Relaxed structures from a DFT study of these cases:
- W on Ga's site with added H near the interface of amorphous SiO2 on β-Ga2O3(-201)
- W on Ga's site near the interface of amorphous SiO2 on β-Ga2O3(-201)

They can include metastable forms and reference structures, such as a clean host or a free molecule. Learned potentials proposed many of the starting structures, and made any amorphous part.

A periodic cell (Ga59HO156Si33W, charge +2), relaxed in r2SCAN:
250
Lattice="10.5862 0 0 0.3246 10.5813 0 0 0 27.0751" pbc="T T T"
Ga 4.103 6.824 0.291
Ga 8.001 0.599 0.358
Ga 10.271 2.897 0.624
Ga 1.765 4.766 0.684
O 9.784 1.117 0.846
O 3.514 5.169 0.877
O 5.823 7.172 0.901
O 8.059 9.402 0.894
O 8.983 6.55 1.06
O 2.072 0.341 1.229
O 1.419 3.044 1.155
Ga 6.383 8.84 1.275
O 10.773 8.892 1.267
O 6.958 1.638 1.423
O 3.044 7.996 1.385
O 4.118 2.389 1.487
O 6.301 4.485 1.469
O 5.146 10.112 1.521
O 9.087 3.857 1.591
O 0.848 5.966 1.714
Ga 4.561 4.097 2.218
Ga 0.154 0.089 2.269
Ga 5.324 1.217 2.324
Ga 7.451 3.243 2.296
Ga 6.588 6.116 2.332
Ga 9.043 8.455 2.258
Ga 2.477 2.101 2.413
Ga 1.483 7.551 2.416
Ga 3.525 9.613 2.392
Ga 9.704 5.46 2.531
O 7.202 8.004 2.97
O 0.792 1.517 3.343
O 1.712 9.316 3.329
O 9.53 10.054 3.268
O 2.992 3.674 3.439
O 5.09 5.683 3.408
O 10.05 7.29 3.423
O 3.489 0.746 3.46
O 5.791 2.881 3.459
O 7.966 5.322 3.456
O 6.349 0.126 3.662
O 8.52 2.3 3.69
O 4.515 8.561 3.696
O 10.706 4.398 3.776
O 2.302 6.558 3.822
Ga 8.034 0.609 4.147
Ga 10.228 2.689 4.195
Ga 1.843 4.828 4.229
Ga 4.04 6.883 4.246
Ga 6.191 9.05 4.222
Ga 5.598 3.083 5.25
Ga 1.552 9.421 5.201
Ga 3.406 0.952 5.285
Ga 7.791 5.209 5.283
Ga 9.959 7.308 5.274
O 5.076 1.428 5.906
O 7.268 3.562 5.917
O 9.46 5.659 5.937
O 1.026 7.794 5.907
O 3.205 9.866 5.88
O 0.071 0.031 6.027
O 6.596 6.404 6.021
O 8.75 8.505 5.995
O 7.89 0.708 6.051
O 2.256 2.153 6.09
O 10.082 2.821 6.092
O 4.45 4.25 6.1
O 1.675 4.934 6.117
O 3.861 7.039 6.109
O 6.025 9.164 6.07
Ga 7.228 7.908 7.048
Ga 9.412 10.033 7.002
Ga 6.105 0.35 7.073
Ga 0.701 1.569 7.065
Ga 8.312 2.453 7.068
Ga 2.891 3.68 7.1
Ga 10.507 4.556 7.12
Ga 5.066 5.787 7.067
Ga 2.091 6.672 7.083
Ga 4.249 8.807 7.077
O 9.503 1.21 8.082
O 3.281 5.423 8.119
O 5.474 7.553 8.073
O 7.62 9.659 8.059
O 6.793 1.835 8.205
O 1.094 3.329 8.164
O 8.95 3.934 8.244
O 0.548 6.087 8.196
O 2.732 8.195 8.15
O 4.884 10.34 8.154
O 1.694 0.516 8.341
O 8.262 6.816 8.288
O 10.394 8.966 8.299
O 3.906 2.635 8.395
O 6.096 4.753 8.36
Ga 1.525 9.399 8.8
Ga 3.383 0.955 8.948
Ga 5.608 3.065 8.9
Ga 7.781 5.171 8.927
Ga 9.93 7.286 8.859
Ga 9.345 1.367 9.903
Ga 3.09 5.531 9.949
Ga 5.226 7.655 9.872
Ga 7.429 9.882 9.861
Ga 0.913 3.463 10.016
O 7.092 7.997 10.286
O 9.135 10.277 10.424
O 4.785 5.98 10.48
O 0.386 1.816 10.609
O 2.589 3.902 10.629
O 1.367 9.439 10.664
O 3.159 1.143 10.79
O 5.647 3.209 10.781
O 2.009 6.8 10.759
O 9.718 7.374 10.773
O 4.308 8.874 10.817
O 6.016 0.249 10.948
O 10.306 4.633 10.928
O 7.613 5.328 10.87
O 8.299 2.307 11.259
Ga 10.302 9.229 11.556
Ga 5.678 4.846 11.748
Ga 0.502 6.202 11.696
Ga 2.702 8.376 11.726
Ga 1.497 0.727 11.885
W 7.775 7.27 11.9
Ga 6.428 1.846 11.951
Ga 3.503 2.804 12.002
Ga 8.744 4.12 11.958
Ga 4.645 10.488 12.014
H 6.665 8.431 12.21
O 8.712 8.825 12.521
O 10.401 0.183 12.634
O 6.196 6.46 12.617
O 2.926 10.004 12.689
O 4.768 1.627 12.776
O 4.177 4.413 12.821
O 0.655 7.865 12.848
Ga 9.153 1.429 12.933
O 1.921 2.306 12.944
O 1.401 5.158 13.006
O 8.913 6.017 13.019
O 3.578 7.286 13.044
O 6.99 3.762 13.174
O 9.679 3.137 13.336
O 7.485 0.822 13.358
O 5.589 9.512 13.503
Ga 3.072 5.653 13.628
Ga 7.406 9.656 13.64
Ga 0.841 3.542 13.758
Ga 5.206 7.73 13.794
O 7.431 7.751 14.257
Si 0.583 7.915 14.49
Si 8.487 6.526 14.571
Si 6.984 3.86 14.848
O 0.901 9.412 14.935
O 1.658 6.857 15.062
O 9.787 7.283 15.136
O 7.824 5.233 15.251
O 0.71 4.22 15.448
O 7.664 2.546 15.506
O 5.492 3.985 15.481
O 4.886 7.165 15.455
O 9.273 0.403 15.581
O 3.137 5.152 15.623
Si 1.504 5.5 15.979
Si 0.501 10.458 16.106
O 1.154 1.16 16.298
Si 8.127 1.271 16.39
O 3.223 2.805 16.399
Si 4.178 4.096 16.408
O 6.882 0.333 16.842
Si 4.889 8.02 16.798
O 3.938 9.355 16.813
O 6.437 8.475 17.085
Si 2.135 2.01 17.307
O 0.971 5.944 17.398
O 0.51 9.546 17.424
O 8.934 1.72 17.697
O 4.476 4.589 17.918
O 4.279 7.156 18.03
Si 6.791 9.783 17.981
O 3.078 1.06 18.179
O 8.129 4.137 18.175
O 1.317 2.954 18.336
Si 3.836 10.107 18.27
O 9.156 6.424 18.706
Si 4.887 5.899 18.835
O 6.489 6.108 18.786
Si 10.775 6.275 18.793
O 5.396 10.099 18.792
Si 8.469 2.72 18.87
Si 1.007 9.217 18.941
O 8.039 9.523 18.978
Si 7.917 5.452 19.107
O 2.599 9.456 19.11
O 0.769 7.67 19.306
O 7.088 2.184 19.53
Si 0.641 3.438 19.749
O 0.554 5.053 19.762
O 10.568 10.117 19.826
O 9.735 2.816 19.861
O 4.316 5.878 20.338
Si 9.021 9.795 20.26
O 7.899 4.96 20.641
Si 6.931 1.551 21.032
O 8.085 0.436 21.092
O 1.446 3.032 21.06
O 5.464 0.907 21.229
O 9.123 8.548 21.286
O 3.302 10.304 21.723
Si 7.301 4.341 22.027
Si 4.395 5.586 21.958
O 7.327 2.723 22.064
Si 4.146 0.812 22.17
O 5.739 4.718 22.175
O 3.555 2.294 22.268
Si 2.345 3.336 22.37
O 3.03 4.798 22.35
O 0.889 8.8 22.536
Si 9.829 8.655 22.755
Si 2.167 9.787 22.829
O 4.518 6.882 22.926
O 8.274 4.91 23.172
O 1.194 0.588 23.333
O 9.27 10.004 23.481
O 9.322 7.344 23.561
O 4.635 0.44 23.663
O 1.439 3.114 23.723
O 3.077 9.189 24.02
Si 8.27 6.222 24.121
O 6.733 6.641 24.242
Si 0.898 1.739 24.4
Si 5.215 7.157 24.4
O 9.902 1.611 24.733
Si 4.415 9.885 24.656
O 5.504 8.725 24.764
Si 8.985 0.243 24.873
O 7.663 0.712 25.649
O 8.715 5.81 25.605
O 4.272 6.597 25.577
O 1.623 1.463 25.844
O 9.927 9.704 25.901
O 4.068 10.532 26.106
O 0.249 7.23 26.314
O 1.81 9.39 26.333
Si 2.247 0.198 26.661
O 10.713 4.636 26.713
Si 0.378 8.788 26.682
Si 9.79 6.048 26.756

A periodic cell (Ga59HO156Si33W, charge +2), relaxed in r2SCAN:
250
Lattice="10.5862 0 0 0.3246 10.5813 0 0 0 27.0751" pbc="T T T"
Ga 4.106 6.829 0.289
Ga 8.005 0.597 0.361
Ga 10.273 2.895 0.62
Ga 1.766 4.767 0.679
O 9.787 1.115 0.848
O 3.517 5.17 0.868
O 5.827 7.171 0.9
O 8.063 9.4 0.898
O 1.424 3.043 1.144
O 8.982 6.543 1.062
O 2.072 0.339 1.229
Ga 6.387 8.838 1.275
O 10.773 8.886 1.271
O 6.962 1.636 1.424
O 3.047 7.997 1.384
O 4.125 2.387 1.478
O 6.308 4.484 1.466
O 5.152 10.11 1.523
O 9.093 3.853 1.594
O 0.853 5.963 1.718
Ga 4.567 4.096 2.209
Ga 0.158 0.086 2.27
Ga 5.328 1.217 2.322
Ga 7.455 3.24 2.296
Ga 6.596 6.114 2.328
Ga 9.045 8.455 2.263
Ga 2.482 2.099 2.401
Ga 1.488 7.552 2.414
Ga 3.53 9.613 2.391
Ga 9.708 5.457 2.531
O 7.206 8.001 2.973
O 0.8 1.518 3.336
O 1.716 9.315 3.328
O 9.535 10.051 3.273
O 2.996 3.674 3.424
O 5.097 5.681 3.405
O 10.05 7.287 3.426
O 3.497 0.746 3.452
O 5.796 2.879 3.455
O 7.97 5.319 3.46
O 6.356 0.124 3.662
O 8.524 2.296 3.69
O 4.521 8.56 3.694
O 10.706 4.4 3.782
O 2.309 6.559 3.818
Ga 8.039 0.607 4.15
Ga 10.235 2.685 4.188
Ga 1.85 4.826 4.215
Ga 4.047 6.88 4.242
Ga 6.195 9.05 4.221
Ga 5.605 3.082 5.247
Ga 1.553 9.422 5.201
Ga 3.414 0.949 5.276
Ga 7.797 5.203 5.285
Ga 9.964 7.306 5.276
O 5.083 1.426 5.899
O 7.277 3.554 5.914
O 1.035 7.79 5.901
O 3.21 9.864 5.869
O 0.067 0.033 6.014
O 9.457 5.665 5.956
O 8.762 8.491 6.029
O 7.892 0.703 6.056
O 2.265 2.146 6.083
O 10.093 2.811 6.083
O 4.454 4.255 6.079
O 1.689 4.926 6.102
O 6.616 6.394 6.051
O 3.875 7.038 6.106
O 6.035 9.159 6.068
Ga 9.424 10.034 7.016
Ga 6.11 0.351 7.067
Ga 0.706 1.56 7.059
Ga 8.316 2.444 7.069
Ga 2.904 3.676 7.086
Ga 10.529 4.538 7.097
Ga 5.074 5.774 7.073
Ga 2.108 6.669 7.07
Ga 7.229 7.909 7.071
Ga 4.255 8.807 7.063
O 9.505 1.205 8.089
O 3.296 5.42 8.108
O 5.482 7.559 8.078
O 2.742 8.191 8.148
O 7.618 9.66 8.072
O 4.886 10.341 8.141
O 6.798 1.833 8.222
O 1.11 3.317 8.155
O 8.974 3.925 8.216
O 0.568 6.069 8.167
O 1.694 0.502 8.326
O 10.42 8.97 8.296
O 3.917 2.637 8.376
O 6.096 4.724 8.355
O 8.229 6.847 8.394
Ga 9.964 7.277 8.808
Ga 1.547 9.391 8.842
Ga 3.377 0.963 8.911
Ga 7.789 5.13 8.898
Ga 5.604 3.049 8.951
Ga 9.341 1.357 9.916
Ga 3.115 5.537 9.94
Ga 5.14 7.704 9.855
Ga 7.391 9.985 9.854
Ga 0.927 3.457 10.007
O 9.104 10.279 10.437
O 4.8 6.015 10.469
O 6.9 8.203 10.504
O 0.378 1.821 10.608
O 2.592 3.921 10.626
O 3.12 1.19 10.75
O 9.869 7.398 10.71
O 4.204 8.948 10.743
O 1.368 9.485 10.696
O 5.545 3.213 10.828
O 7.58 5.131 10.825
O 2.059 6.814 10.759
O 5.949 0.388 10.868
O 10.326 4.627 10.929
O 8.288 2.269 11.294
W 7.971 7.074 11.553
Ga 10.286 9.229 11.571
Ga 0.571 6.183 11.685
Ga 5.68 4.891 11.765
Ga 2.697 8.388 11.801
Ga 4.237 0.012 11.853
Ga 1.467 0.739 11.897
Ga 6.4 1.883 12.032
Ga 3.516 2.853 12.011
Ga 8.772 4.066 11.962
H 6.101 8.923 12.116
O 8.736 8.662 12.499
O 6.348 6.449 12.605
O 10.383 0.184 12.658
O 2.954 10.049 12.706
O 4.724 1.6 12.808
O 0.76 7.863 12.834
O 1.921 2.323 12.928
O 4.18 4.446 12.854
O 8.926 5.985 12.948
Ga 9.116 1.406 12.976
O 1.423 5.159 13.022
O 3.685 7.292 13.042
O 5.842 9.26 13
O 6.963 3.639 13.187
O 7.472 0.712 13.395
O 9.685 3.11 13.355
Ga 3.079 5.702 13.663
Ga 7.653 9.5 13.715
Ga 0.847 3.543 13.768
Ga 5.402 7.539 13.806
Si 8.416 6.57 14.47
Si 0.593 7.896 14.471
O 7.359 7.844 14.583
Si 6.968 3.833 14.85
O 0.878 9.394 14.943
O 9.779 7.254 15.019
O 7.776 5.245 15.146
O 1.671 6.85 15.071
O 7.661 2.532 15.528
O 5.483 3.962 15.506
O 0.716 4.21 15.46
O 4.81 7.232 15.457
O 9.229 0.354 15.609
O 3.135 5.145 15.659
Si 1.498 5.495 15.994
Si 0.477 10.436 16.117
O 1.108 1.158 16.296
Si 8.095 1.248 16.416
O 3.203 2.776 16.405
Si 4.162 4.067 16.427
Si 4.827 8.032 16.83
O 6.837 0.333 16.876
O 3.881 9.369 16.865
O 6.361 8.48 17.168
Si 2.087 2.012 17.307
O 0.934 5.961 17.396
O 0.508 9.534 17.439
O 8.911 1.7 17.715
O 4.452 4.551 17.942
O 4.213 7.12 18.025
Si 6.734 9.797 18.028
O 2.992 1.063 18.219
O 8.107 4.128 18.173
O 1.274 2.98 18.32
Si 3.785 10.123 18.32
O 9.116 6.428 18.695
Si 4.851 5.88 18.835
O 6.451 6.095 18.772
Si 10.735 6.281 18.791
O 5.344 10.143 18.837
Si 8.447 2.715 18.877
Si 0.978 9.213 18.965
O 7.989 9.537 19.017
Si 7.882 5.449 19.096
O 2.567 9.446 19.165
O 0.725 7.668 19.325
O 7.069 2.182 19.546
Si 0.612 3.449 19.746
O 0.512 5.061 19.762
O 10.534 10.122 19.832
O 9.711 2.817 19.87
O 4.296 5.872 20.344
Si 8.992 9.802 20.281
O 7.867 4.966 20.633
O 8.079 0.448 21.122
Si 6.923 1.558 21.052
O 1.428 3.05 21.053
O 5.461 0.907 21.256
O 9.104 8.551 21.302
O 3.3 10.306 21.731
Si 7.285 4.353 22.027
Si 4.379 5.59 21.963
O 7.317 2.736 22.077
Si 4.133 0.825 22.179
O 3.539 2.306 22.245
O 5.723 4.723 22.188
Si 2.328 3.345 22.364
O 3.012 4.808 22.362
O 0.885 8.799 22.534
Si 9.826 8.657 22.762
Si 2.16 9.789 22.829
O 4.509 6.892 22.923
O 8.268 4.925 23.163
O 1.179 0.589 23.325
O 9.274 10.007 23.489
O 9.324 7.348 23.575
O 4.6 0.476 23.685
O 1.43 3.113 23.72
O 3.067 9.197 24.027
Si 8.265 6.227 24.122
O 6.729 6.649 24.243
Si 0.896 1.737 24.399
Si 5.213 7.172 24.391
O 9.903 1.612 24.749
O 5.508 8.743 24.732
Si 4.406 9.893 24.658
Si 8.984 0.244 24.88
O 8.707 5.805 25.605
O 4.271 6.622 25.574
O 7.661 0.714 25.653
O 1.635 1.455 25.836
O 9.919 9.703 25.91
O 4.07 10.512 26.122
O 0.242 7.227 26.316
O 1.803 9.386 26.336
Si 2.246 0.19 26.661
O 10.711 4.635 26.712
Si 0.371 8.784 26.684
Si 9.783 6.044 26.754

A periodic cell (Ga59HO156Si33W, charge +2), relaxed in r2SCAN:
250
Lattice="10.5862 0 0 0.3246 10.5813 0 0 0 27.0751" pbc="T T T"
Ga 4.111 6.817 0.295
Ga 8.011 0.581 0.368
Ga 10.279 2.88 0.62
Ga 1.773 4.754 0.68
O 9.793 1.101 0.851
O 3.525 5.156 0.869
O 5.833 7.153 0.908
O 8.072 9.382 0.901
O 8.992 6.529 1.062
O 2.075 0.333 1.231
O 1.428 3.032 1.151
Ga 6.396 8.82 1.279
O 10.78 8.877 1.269
O 6.969 1.619 1.431
O 3.051 7.984 1.387
O 4.131 2.372 1.483
O 6.316 4.466 1.472
O 5.159 10.092 1.52
O 9.101 3.836 1.6
O 0.861 5.947 1.722
Ga 4.574 4.08 2.214
Ga 0.166 0.071 2.271
Ga 5.333 1.198 2.325
Ga 7.463 3.222 2.303
Ga 6.604 6.096 2.335
Ga 9.056 8.437 2.263
Ga 2.488 2.084 2.406
Ga 1.496 7.534 2.421
Ga 3.538 9.595 2.391
Ga 9.717 5.44 2.533
O 7.218 7.98 2.975
O 0.808 1.501 3.341
O 1.725 9.296 3.33
O 9.545 10.032 3.275
O 3.004 3.657 3.43
O 5.108 5.661 3.414
O 10.061 7.269 3.43
O 3.507 0.725 3.451
O 5.803 2.86 3.459
O 7.98 5.301 3.465
O 6.365 0.102 3.665
O 8.534 2.276 3.695
O 4.531 8.538 3.694
O 10.714 4.385 3.792
O 2.321 6.539 3.823
Ga 8.049 0.586 4.153
Ga 10.244 2.668 4.195
Ga 1.859 4.808 4.227
Ga 6.206 9.027 4.224
Ga 4.057 6.861 4.251
Ga 1.57 9.39 5.204
Ga 3.43 0.918 5.278
Ga 5.62 3.055 5.252
Ga 7.811 5.177 5.29
Ga 9.977 7.281 5.282
O 5.1 1.396 5.895
O 7.292 3.527 5.915
O 1.049 7.761 5.903
O 3.228 9.832 5.869
O 9.465 5.645 5.968
O 8.774 8.464 6.035
O 0.412 10.58 6.029
O 7.912 0.672 6.06
O 2.284 2.117 6.078
O 10.11 2.783 6.092
O 4.473 4.222 6.102
O 1.704 4.901 6.117
O 6.633 6.366 6.067
O 3.892 7.005 6.117
O 6.048 9.126 6.072
Ga 9.439 10.003 7.022
Ga 6.125 0.324 7.063
Ga 0.733 1.527 7.06
Ga 8.336 2.421 7.075
Ga 2.923 3.637 7.097
Ga 10.539 4.515 7.111
Ga 5.088 5.748 7.086
Ga 2.113 6.637 7.085
Ga 7.242 7.885 7.077
Ga 4.267 8.777 7.071
O 9.526 1.179 8.101
O 1.144 3.276 8.144
O 3.307 5.388 8.135
O 5.496 7.527 8.1
O 2.749 8.157 8.14
O 7.627 9.629 8.077
O 4.907 10.309 8.137
O 6.818 1.806 8.206
O 8.978 3.918 8.209
O 0.559 6.053 8.171
O 1.726 0.47 8.332
O 10.424 8.933 8.308
O 3.94 2.591 8.392
O 6.118 4.712 8.372
O 8.202 6.872 8.453
Ga 9.955 7.249 8.846
Ga 1.558 9.36 8.828
Ga 5.632 3.023 8.936
Ga 7.808 5.134 8.906
Ga 3.411 0.913 8.951
Ga 7.396 9.988 9.844
Ga 9.381 1.305 9.933
Ga 5.118 7.656 9.866
Ga 1.024 3.356 9.992
Ga 3.136 5.484 9.973
O 9.117 10.223 10.428
O 4.829 5.963 10.513
O 0.433 1.74 10.605
O 2.672 3.84 10.638
O 6.766 8.308 10.723
O 4.132 8.92 10.669
O 1.337 9.407 10.676
O 5.949 0.428 10.807
O 3.137 1.13 10.785
O 5.671 3.23 10.802
O 7.791 5.204 10.835
O 2.045 6.74 10.775
O 9.79 7.262 10.757
O 10.446 4.522 10.868
O 8.341 2.233 11.293
H 6.307 8.761 11.522
Ga 10.273 9.177 11.561
Ga 0.553 6.099 11.709
Ga 5.666 4.814 11.823
Ga 2.67 8.35 11.762
Ga 1.48 0.684 11.916
Ga 8.922 3.994 11.898
W 7.991 6.972 11.861
Ga 4.603 10.514 11.9
Ga 6.422 1.878 11.999
Ga 3.494 2.79 12.07
O 8.659 8.68 12.48
O 10.375 0.121 12.642
O 6.331 6.444 12.6
O 2.945 9.988 12.708
O 4.75 1.585 12.797
O 0.723 7.881 12.807
O 4.17 4.405 12.882
O 9.172 5.746 12.931
O 5.781 9.29 12.929
Ga 9.141 1.348 13.04
O 1.912 2.268 12.974
O 1.451 5.108 13.039
O 3.675 7.257 13.007
O 6.891 3.68 13.15
O 7.456 0.739 13.379
O 9.71 3.043 13.374
Ga 3.086 5.684 13.679
Ga 7.47 9.563 13.675
Ga 0.853 3.511 13.814
Ga 5.303 7.718 13.813
Si 8.359 6.645 14.315
Si 0.543 7.945 14.444
O 7.254 7.935 14.575
Si 6.925 3.904 14.808
O 9.687 7.364 14.92
O 0.866 9.431 14.941
O 7.704 5.337 15.038
O 1.586 6.87 15.047
O 4.731 7.3 15.45
O 7.627 2.604 15.489
O 5.455 4.034 15.503
O 0.699 4.212 15.487
O 9.249 0.47 15.55
O 3.1 5.202 15.659
Si 1.45 5.529 15.986
Si 0.472 10.498 16.095
O 1.121 1.207 16.282
Si 8.086 1.324 16.373
O 3.192 2.836 16.402
Si 4.142 4.133 16.43
O 6.853 0.372 16.836
Si 4.791 8.093 16.828
O 3.853 9.436 16.86
O 6.329 8.533 17.15
Si 2.077 2.072 17.306
O 0.886 6.005 17.383
O 0.466 9.615 17.43
O 8.895 1.778 17.676
O 4.428 4.619 17.943
O 4.186 7.187 18.034
Si 6.727 9.851 17.999
O 2.987 1.135 18.225
O 8.06 4.186 18.167
O 1.257 3.034 18.317
Si 3.772 10.192 18.313
O 9.091 6.477 18.708
Si 4.824 5.945 18.843
O 6.424 6.163 18.786
Si 10.709 6.334 18.788
O 5.339 10.213 18.809
Si 8.422 2.769 18.855
Si 0.954 9.277 18.948
O 7.974 9.582 18.997
Si 7.851 5.503 19.099
O 2.542 9.518 19.147
O 0.709 7.727 19.296
O 7.057 2.205 19.526
Si 0.591 3.504 19.741
O 9.686 2.876 19.848
O 0.502 5.118 19.759
O 10.51 10.172 19.83
Si 8.969 9.836 20.271
O 4.267 5.918 20.351
O 7.84 5.006 20.632
Si 6.9 1.588 21.035
O 8.046 0.47 21.121
O 1.393 3.096 21.055
O 5.434 0.947 21.238
O 9.091 8.579 21.285
O 3.284 10.328 21.721
Si 7.262 4.381 22.021
Si 4.357 5.617 21.966
O 7.297 2.765 22.058
Si 4.113 0.852 22.169
O 3.506 2.328 22.238
O 5.699 4.745 22.182
Si 2.301 3.372 22.366
O 2.991 4.833 22.367
O 0.874 8.818 22.521
Si 9.815 8.674 22.747
Si 2.147 9.808 22.821
O 4.499 6.913 22.931
O 8.249 4.942 23.158
O 1.166 0.606 23.322
O 9.264 10.02 23.484
O 9.315 7.362 23.557
O 4.588 0.497 23.67
O 1.41 3.129 23.726
O 3.057 9.218 24.018
Si 8.261 6.243 24.118
O 6.727 6.67 24.253
Si 0.883 1.749 24.402
Si 5.21 7.19 24.396
Si 4.398 9.914 24.648
O 5.499 8.764 24.728
O 9.892 1.615 24.758
Si 8.981 0.241 24.883
O 8.72 5.814 25.595
O 4.272 6.635 25.579
O 7.658 0.699 25.663
O 1.622 1.459 25.839
O 9.927 9.692 25.9
O 4.066 10.533 26.112
O 0.255 7.22 26.317
O 1.809 9.386 26.337
Si 2.244 0.195 26.661
O 10.715 4.625 26.712
Si 0.379 8.778 26.683
Si 9.792 6.037 26.751
